DFT results

| compound | case | functional | remark | removal energy (at the easiest site found, with any ligands taken from the surface) [eV] |
|---|---|---|---|---|
| HCl-covered hydroxylated monoclinic HfO2(-111) (terminal OH 2.3 nm⁻², bridging OH 2.3 nm⁻², HCl 4.6 nm⁻²) | removal of one surface atom as HfCl4(g), 1.31 nm² surface cell | HSE06//r²SCAN+rVV10 | not checked against measurements; an upper bound | 5.14 |
| initially clean rutile TiO2(110) with 3.5 adsorbed HBr molecules per nm² | removal of one surface atom as H2O(g), 1.15 nm² surface cell | HSE06//r²SCAN+rVV10 | not checked against measurements; an upper bound; sensitive to the slab's thickness | 1.99 |
| Si0.5Ge0.5(100)-(2×1) with one H per dimer atom, after substituting Br for 3.3 H per nm² | removal of one surface atom as GeBr4(g), 1.23 nm² surface cell | r²SCAN+rVV10 | not checked against measurements; an upper bound; one random arrangement of the alloy | 7.61 |
| reconstructed clean β-Ga2O3(010) surface after adsorption of 7.3 HF molecules per nm² | removal of one surface atom as H2O(g), 1.37 nm² surface cell | HSE06//r²SCAN+rVV10 | not checked against measurements; a rebuilt layer, which a real surface needn't reach; an upper bound | 1.32 |
| initially clean W(110) after adsorption of 21.2 H atoms per nm² | removal of one surface atom as W(g), 0.85 nm² surface cell | rev-vdW-DF2//r²SCAN+rVV10 | not checked against measurements; an upper bound | 9.32 |
| slab of GaN(0001) passivated with OH on ¾ of its uppermost Ga atoms and H2O on the remaining ¼, at an added HF coverage of 7.6 per nm² | removal of one surface atom as NH3(g), 1.05 nm² surface cell | r²SCAN+rVV10 | not checked against measurements; a rebuilt layer, which a real surface needn't reach; an upper bound; the polar slab has an unscreened field; the starting surface has a lower form | 0.74 |
| initially clean TiN(100) with 2.8 nm⁻² of N replaced, each by 2 O | removal of one surface atom as NO(g), 0.71 nm² surface cell | RPBE//r²SCAN+rVV10 | not checked against measurements; a rebuilt layer, which a real surface needn't reach; an upper bound | 6.83 |
| initially clean Al(110) after adsorption of 2.2 I atoms per nm² | removal of one surface atom as AlI(g), 0.90 nm² surface cell | r²SCAN+rVV10 | not checked against measurements; an upper bound | 2.84 |
| wurtzite ZnO(0001) hydroxylated with 5.6 bridging OH per nm², after substitution of 5.5 OH per nm² by F | removal of one surface atom as ZnF2(g), 1.08 nm² surface cell | rev-vdW-DF2//r²SCAN+rVV10 | not checked against measurements; an upper bound; the polar slab has an unscreened field | 3.49 |
| Br adsorbed on clean Ge(100)-p(2×2) with tilted dimers, 6.3 atoms/nm² | removal of one surface atom as GeBr4(g), 1.28 nm² surface cell | rev-vdW-DF2//r²SCAN+rVV10 | not checked against measurements; an upper bound | 4.24 |
| structurally rearranged OH-functionalized amorphous InGaZnO4 that has adsorbed 6.9 HCl molecules per square nanometer | removal of one surface atom as ZnCl2(g), 1.16 nm² surface cell | RPBE//r²SCAN+rVV10 | not checked against measurements; a rebuilt layer, which a real surface needn't reach; an upper bound; one patch of a glass that a learned potential made | 0.66 |
| HBr-adsorbed α-quartz SiO2(0001) (7.0 molecules/nm², initially bare with Si–O–Si termination) | removal of one surface atom as H2O(g), 1.44 nm² surface cell | r²SCAN+rVV10 | not checked against measurements; a rebuilt layer, which a real surface needn't reach; an upper bound | 0.69 |
| initially bare bixbyite Y2O3(111) surface at an adsorbed HF coverage of 6.2 nm⁻² | removal of one surface atom as YF3(g), 1.94 nm² surface cell | r²SCAN+rVV10 | not checked against measurements; a rebuilt layer, which a real surface needn't reach; an upper bound | 7.04 |
| structurally rearranged OH-functionalized amorphous Ta2O5 that has adsorbed 0.8 HF molecules per square nanometer | removal of one surface atom as H2O(g), 1.27 nm² surface cell | rev-vdW-DF2//r²SCAN+rVV10 | not checked against measurements; an upper bound; one patch of a glass that a learned potential made | 1.04 |
| initially clean Mo(110) after adsorption of 28.6 H atoms per nm² | removal of one surface atom as MoH2(g), 0.84 nm² surface cell | r²SCAN+rVV10 | not checked against measurements; a rebuilt layer, which a real surface needn't reach; an upper bound | 5.71 |
| Cl adsorbed on clean Si(100)-p(2×2) with tilted dimers, 8.5 atoms/nm² | removal of one surface atom as SiCl4(g), 1.18 nm² surface cell | RPBE//r²SCAN+rVV10 | not checked against measurements; a rebuilt layer, which a real surface needn't reach; an upper bound | 0.81 |
| 4H-SiC(0001), with one H on each top Si atom, after replacing 6.1 H per nm² by F | removal of one surface atom as CF4(g), 0.98 nm² surface cell | rev-vdW-DF2//r²SCAN+rVV10 | not checked against measurements; an upper bound; on the hexagonally stacked one of this polytype's two terraces | 15.58 |
| initially clean Ir(111) after adsorption of 3.9 Br atoms per nm² | removal of one surface atom as Ir(g), 0.76 nm² surface cell | RPBE//r²SCAN+rVV10 | not checked against measurements; an upper bound | 7.02 |
| hydroxyl-terminated cubic bixbyite In2O3(111) carrying 3.4 bridging OH groups per nm², after 2.3 OH groups per nm² were each replaced by one Br | removal of one surface atom as InBr3(g), 1.78 nm² surface cell | RPBE//r²SCAN+rVV10 | not checked against measurements; an upper bound | 5.42 |
| (010) surface of NiSi (indexed in Pnma with b as the shortest axis), initially clean, following adsorption of 14.2 hydrogen atoms per nm² | removal of one surface atom as SiH4(g), 1.13 nm² surface cell | RPBE//r²SCAN+rVV10 | not checked against measurements; a rebuilt layer, which a real surface needn't reach; an upper bound; the starting surface has a lower form | 1.51 |
| originally bare (010) face of alpha-MoO3 after uptake of 5.4 HF molecules per square nanometer | removal of one surface atom as H2O(g), 1.29 nm² surface cell | RPBE//r²SCAN+rVV10 | not checked against measurements; a rebuilt layer, which a real surface needn't reach; an upper bound; the slab may be too thin | 0.60 |
| fluorinated monoclinic ZrO2(001) with 7.5 bridging F/nm², after adsorption of 7.5 HF/nm² | removal of one surface atom as H2O(g), 1.07 nm² surface cell | HSE06//r²SCAN+rVV10 | not checked against measurements; a rebuilt layer, which a real surface needn't reach; an upper bound | 0.72 |
| initially clean Cu(110) after adsorption of 11.2 H atoms per nm² | removal of one surface atom as CuH(g), 0.72 nm² surface cell | r²SCAN+rVV10 | not checked against measurements; an upper bound | 4.13 |
| N adsorbed on clean NiAl(110), coverage 13.0 nm⁻² | removal of one surface atom as Ni(g), 0.92 nm² surface cell | RPBE//r²SCAN+rVV10 | not checked against measurements; a rebuilt layer, which a real surface needn't reach; an upper bound | 4.19 |
| initially bare (110)-oriented GaAs after a surface uptake of 0.7 × 10¹⁴ HF/cm² | removal of one surface atom as GaF(g), 1.35 nm² surface cell | HSE06//r²SCAN+rVV10 | not checked against measurements; an upper bound | 2.32 |
| fluorinated MgO(111) (13.1 bridging F/nm²) after O → 2 F exchange at 3.3 sites per nm² | removal of one surface atom as MgF2(g), 0.92 nm² surface cell | r²SCAN+rVV10 | not checked against measurements; a rebuilt layer, which a real surface needn't reach; an upper bound | 4.54 |
| Cl adsorbed on clean InP(110), coverage 2.7 nm⁻² | removal of one surface atom as PCl3(g), 1.47 nm² surface cell | RPBE//r²SCAN+rVV10 | not checked against measurements; a rebuilt layer, which a real surface needn't reach; an upper bound | 2.97 |
| initially clean rutile SnO2(110) with 4.7 O atoms per nm² each replaced by 2 Cl atoms | removal of one surface atom as SnCl4(g), 1.29 nm² surface cell | RPBE//r²SCAN+rVV10 | not checked against measurements; an upper bound; sensitive to the slab's thickness | 0.06 |
| initially clean Ag(100) after adsorption of 3.0 Cl atoms per nm² | removal of one surface atom as AgCl(g), 1.33 nm² surface cell | rev-vdW-DF2//r²SCAN+rVV10 | not checked against measurements; an upper bound | 3.12 |
| originally adsorbate-free β-Si3N4(10-10) following uptake of 13.6 Cl atoms nm⁻² | removal of one surface atom as SiCl4(g), 1.32 nm² surface cell | HSE06//r²SCAN+rVV10 | not checked against measurements; a rebuilt layer, which a real surface needn't reach; an upper bound | 1.72 |
| initially clean AlN(10-10) with 2.2 nm⁻² of N replaced, each by 3 F | removal of one surface atom as AlF3(g), 0.93 nm² surface cell | HSE06//r²SCAN+rVV10 | not checked against measurements; an upper bound | 7.29 |
| Al2O3 (amorphous, initially bare) after HF adsorption to a surface coverage of 14.4 per square nanometer | removal of one surface atom as H2O(g), 1.11 nm² surface cell | RPBE//r²SCAN+rVV10 | not checked against measurements; a rebuilt layer, which a real surface needn't reach; an upper bound; one patch of a glass that a learned potential made; the slab may be too thin | 0.22 |